We ran HISS on a film with its surfaces parallel to the (100) planes of TaGa₂Al (about 11 Å thick ({110} on the underlying tetragonal axes)) and found that its E_vac − E_F is 4.34 eV.
When a substitutional W impurity at the Nb site in beta-niobium hemicarbide (1 in 18) is calculated with r²SCAN, the energy of substitution is 0.53 eV.
When a neutral vacancy on the Se sublattice (site 1 of 2) in Pb₇Se₄Te₃ (Immm) (28-atom cell) is calculated with DD-PBE0, the calculated E_LUMO − E_HOMO is 0.000 eV.
We ran GGA-PBEsol on a neutral Ca self-interstitial in CaLa₅Au₆ (C2/m) (24-atom cell, from the pure elements) and found that its E_form is 1.75 eV.
We ran GGA-PBEsol on Co₃PdNi₃(100) (I4mm) (5.0 Å film) and found that its electronic density of states near the Fermi level (within about 0.2 eV) is 1.342 states/eV per atom, its spin polarisation near the Fermi level is -76.19 % and its largest single-site spin moment (m_max) is 1.944 Bohr magnetons.
When a neutral Zr-on-In antisite in Zr₂AgIn (I4/mmm) (32-atom cell) is calculated with GGA-PBEsol, the electronic density of states near the Fermi level (within about 0.4 eV) is 0.991 states/eV per atom.
When a neutral interstitial O atom in Y₂ScAu₂ (P4/mbm) (30-atom cell, from the pure elements) is calculated with HSE (remark: doubtful: it includes the strain energy of another functional's geometry), the E_form is -6.11 eV.
We ran MGGAC on Hf₄Fe(100) (I4/m) (3.8 Å film) and found that its electronic density of states near the Fermi level (within about 0.2 eV) is 0.832 states/eV per atom, its spin polarisation near the Fermi level is -26.21 % and its largest single-site spin moment (m_max) is 2.825 Bohr magnetons.
We ran vdW-DF-C09 on a neutral P interstitial in Ti4P3 (I-43d) (28-atom cell, P-rich) (remark: doubtful: it includes the strain energy of another functional's geometry) and found that its E_form is 3.75 eV.
When Ba2Pd6BSb (C2/m) is calculated with HSE (remark: doubtful: the average over energy may be far from the value at the Fermi level itself, and can even change the other way), the electronic density of states near the Fermi level (within about 0.4 eV) is 0.392 states/eV per atom.
We ran GGA-PBEsol on Tl₂ReCl₆(111) (Fm3̄m) (11.2 Å film) (remark: not the ground state) and found that its largest single-site spin moment (m_max) is 1.863 Bohr magnetons.
We ran PET-MAD-S 1.6 (machine-learned potential) on a neutral Rh-on-Au antisite in NbRhAu (I4mm) (27-atom cell, from the pure elements) and found that its E_form is -0.32 eV.
We ran r²SCAN on CoPd₅(100) (Cmmm) (3.8 Å film) and found that its E_vac − E_F is 4.84 eV.
When a substitutional Ga impurity at the Zn site (site 2 of 4) in CdHg₃Zn₄S₈ (P3m1) (1 in 12) is calculated with PET-OMat-S+D3(BJ) (machine-learned potential), the energy of substitution is 0.71 eV.
When TaNb₂CN₂ (P6̄m2) is calculated with SOGGA, the electronic density of states near the Fermi level (within about 0.4 eV) is 0.344 states/eV per atom.
We ran HSE on the (010) surface of NaO (Immm) (9.7 Å film) and found that its E_vac − E_VBM is 4.71 eV.
When a neutral vacancy on the In sublattice in Sc₂In₂AlN₅ (R3̄m) (40-atom cell) is calculated with r²SCAN+rVV10 (remark: doubtful: the moment doesn't fit the electron count, so bands are partly filled on this k-mesh), the total magnetic moment per cell is 1.308 Bohr magnetons and the largest single-site spin moment (m_max) is 0.426 Bohr magnetons.
When a substitutional Ca impurity at the Hf site in ferroelectric orthorhombic hafnium dioxide (1 in 8) is calculated with PET-OMat-S (machine-learned potential), the energy of substitution is 6.19 eV.
We ran HSE on Ti₂InN(112̄0) (R3m) (6.1 Å film) and found that its electronic density of states near the Fermi level (within about 0.2 eV) is 0.408 states/eV per atom.
When Sr₆SiSn₂(101̄0) (P6̄2m) (22.4 Å film) is calculated with r²SCAN+D3(BJ)+SOC (remark: doubtful: it includes the strain energy of another functional's geometry), the surface energy is 0.73 J m⁻².
When BaAuIn₃(100) (I4mm) (7.1 Å film) is calculated with GGA-PBEsol, the E_vac − E_F is 3.62 eV.
We ran vdW-DF-C09 on ZnVO₃(001) (P1̄) (15.0 Å film) and found that its E_vac − E_VBM is 4.35 eV.
When Sb substituting for Sn in MgSnF6 (R-3) (1 in 4) is calculated with GGA-PBEsol, the energy of substitution is 2.05 eV.
When Tl2GeF6 (P-3m1) is calculated with HSE, the calculated lowest direct band-gap energy E_dir is 5.989 eV.
When a neutral vacancy on the Ge sublattice (site 1 of 2) in La₈Ge₅As (I4̄) (28-atom cell) is calculated with HSE, the electronic density of states near the Fermi level (within about 0.4 eV) is 0.686 states/eV per atom.
When a neutral In vacancy in InAl3P3As (R3m) (32-atom cell) is calculated with HSE (remark: doubtful: the moment doesn't fit the electron count, so bands are partly filled on this k-mesh), the calculated maximum gap around the Fermi energy is 1.005 eV, the calculated E_LUMO − E_HOMO is 0.000 eV, the total magnetic moment per cell is 1.5 Bohr magnetons and the largest single-site spin moment (m_max) is 0.350 Bohr magnetons.
When Ag₂Al₂Se₃Te (C2) is calculated with SCAN (remark: doubtful: it includes the strain energy of another functional's geometry), the enthalpy of formation is -0.62 eV/atom.
We ran HISS on a nanosheet of HfTa₂Se₆ (C2/m) (1 layer) and found that its calculated band gap is 0.00 eV.
We ran GGA-PBEsol on Ta₂Ru₃Al(101) (P4/mmm) (11.8 Å film) and found that its electronic density of states near the Fermi level (within about 0.2 eV) is 0.622 states/eV per atom.
We ran r²SCAN+rVV10 on a substitutional Cs impurity at the Rb site (site 2 of 2) in Rb₂ThSnS₄ (P2/m) (1 in 8) and found that its energy of substitution is 0.00 eV.
We ran PBEsol+DMFT on the (100) surface of Fe4Co3Pd (I4/mmm) (3.8 Å film) and found that its largest persistent d-electron local moment in the paramagnet is 2.697 Bohr magnetons and its largest instantaneous d-electron local moment is 2.858 Bohr magnetons.
We ran HSE on Ru₄Ni (Immm) (remark: doubtful: it includes the strain energy of another functional's geometry) and found that its enthalpy of formation is 0.18 eV/atom.